DFT (r2SCAN) run on amorphous Hf0.7Ga0.3O1.59N0.18 on GaN (remark: a learned potential made the glass) finished: insulator mass density ρ = 8.145 g cm⁻³, relative permittivity of the insulating film at optical frequencies = 4.224
r²SCAN with HSE06 band edges run on 6H-SiC (000-1) with a TiSb2 overlayer (remark: this method failed its lab check) finished: φBn = 1.17 eV, φBp = 1.74 eV
r²SCAN+rVV10 run on ScRh3 (111) deposited on Al4CO4 (010) finished: smallest cross-interface atomic separation = 2.07 Å, dipole-induced potential shift at the interface = -0.95 eV
r²SCAN+rVV10 with HSE06 band edges run on LaSF (001)/Ta3N5 (001) stack finished: VBM of LaSF relative to Ta3N5 = -1.37 eV, CBM of LaSF relative to Ta3N5 = -1.25 eV